Simulation summary

Sr₃(BH₄)₃(BO₃) [Cmc2₁]
functional: HSE06 hybrid DFT
calculated least direct gap: 6.05 eV
calculated band gap with spin-orbit coupling: 6.05 eV

YTiO₃F [C2/m]
functional: HSE06 hybrid DFT
calculated least direct gap: 5.34 eV
calculated band gap with spin-orbit coupling: 5.27 eV

Ag₃PoF₇ [Cm]
functional: HSE06 hybrid DFT
calculated least direct gap: 4.00 eV
calculated band gap with spin-orbit coupling: 3.63 eV
calculated least direct gap with spin-orbit coupling: 3.70 eV

RbPbTaS₄ (rubidium lead tantalum sulfide) [P2₁/m]
functional: r²SCAN+rVV10
calculated least direct gap: 2.91 eV
calculated band gap with spin-orbit coupling: 2.54 eV

Ca2BiF [P21/c]
functional: HSE06 hybrid DFT
calculated least direct gap: 1.56 eV
calculated band gap with spin-orbit coupling: 1.13 eV
calculated least direct gap with spin-orbit coupling: 1.13 eV

Sr₃Nb₂VO₉ (strontium niobium vanadium oxide) [P3̄m1]
functional: HSE06 hybrid DFT
calculated least direct gap: 1.26 eV

Ba₃Te₂O₉ [P6₃/mmc]
functional: GW (G₀W₀@r²SCAN)
calculated least direct gap: 5.28 eV
quasiparticle weight at valence top: 0.77
quasiparticle weight at conduction bottom: 0.83
calculated band gap with spin-orbit coupling: 5.29 eV
calculated least direct gap with spin-orbit coupling: 5.29 eV

Ra₃In₂O₆ (radium indium oxide) [I4/mmm]
functional: r2SCAN meta-GGA
calculated least direct gap: 1.63 eV
calculated band gap with spin-orbit coupling: 1.16 eV

Mn2ZrS4 [P4122]
functional: HSE06 hybrid DFT
calculated least direct gap: 1.48 eV

Ba₂GaAlTe₅ (barium gallium aluminum telluride) [Cmc2₁]
functional: HSE06 hybrid DFT
calculated least direct gap: 1.24 eV
calculated band gap with spin-orbit coupling: 0.96 eV
calculated least direct gap with spin-orbit coupling: 1.01 eV

C₆H₁₂MnN₈O₄ [P1̄]
functional: r²SCAN+rVV10
calculated least direct gap: 1.25 eV

Cr₂Ti₃Sb(PO₄)₆ [P1]
functional: HSE06 hybrid DFT
calculated least direct gap: 1.84 eV
calculated band gap with spin-orbit coupling: 1.83 eV

CsYMgS3 [Cmcm]
functional: HSE06 hybrid DFT
calculated least direct gap: 3.95 eV
calculated band gap with spin-orbit coupling: 3.87 eV

Tl₂Rh₂USe₆ (thallium rhodium uranium selenide) [C2/m]
functional: HSE06 hybrid DFT
calculated least direct gap: 1.12 eV

KGeH3 [Pnma]
functional: HSE06 hybrid DFT
calculated least direct gap: 3.74 eV
calculated band gap with spin-orbit coupling: 3.73 eV

Rb₂CoPu₃O₁₂ (rubidium cobalt plutonium oxide) [R3̄m]
functional: r2SCAN meta-GGA
calculated least direct gap: 0.51 eV
calculated band gap with spin-orbit coupling: 0.39 eV